Calculated properties

| crystal | case | functional | remark | result |
|---|---|---|---|---|
| non-crystalline Al2O3 with 7.2 surface OH groups per square nanometer | reaction C2F3O2* + H2 → CF3COOH + H* at a full inhibitor layer of CF3COOH (bound by CF3COOH + OH* → C2O2F3* + H2O; 3.6 per nm²), 1.11 nm² supercell | ωB97M-V//r2SCAN+rVV10 | r2SCAN+rVV10 missed its lab check on layers' densities and losses; one patch of a glass that a learned potential made; the slab has a lower form | Ea from the adsorbed state 2.04 eV; ΔE‡ relative to the separated reactants 1.87 eV; reaction energy before product desorption, relative to the separated reactants 1.20 eV; ΔEr for non-interacting reactants going to non-interacting products 2.05 eV; product desorption energy 0.86 eV |
| extra copper atom in organosilicate glass (SiCOH) in which every Si bears one methyl group | q = +1, cell-to-cell mean | HSE06 on r2SCAN geometries | not checked against measurements; the glass is a bond-switching model; a saddle is unconfirmed | diffusion barrier for 10 Å of travel starting at the global-minimum site 0.84 eV |
| InGaZnO4 in a low-density amorphous state at 4.75 g/cm³ | O atom (bonded to 2 In and 1 Ga; 3.16 Å from the defect) at an O vacancy holding two H (charge +2; as one H on metal and a hydroxyl; the missing O was bonded to 1 In, 1 Ga and 1 Zn; nearest metals Ga at 1.8 Å, In at 2.1 Å, Zn at 2.6 Å, Ga at 3.1 Å and Zn at 3.8 Å) | HSE06 on r2SCAN geometries | such values missed their lab check; a learned potential made the glass; the sign means little, as η is near 1 | ¹⁷O QCC (C_Q) -4.67 MHz |
| free pair of neutral palladium and lanthanum atoms | energies in the center-of-mass system, classical scattering by the repulsive branch of the lowest state identified | scalar-relativistic CCSD(T) | not checked against measurements | elastic momentum-transfer cross section Qm at 100 eV 5.12 Å²; elastic momentum-transfer cross section Qm at 300 eV 3.46 Å²; elastic momentum-transfer cross section Qm at 1000 eV 2.02 Å² |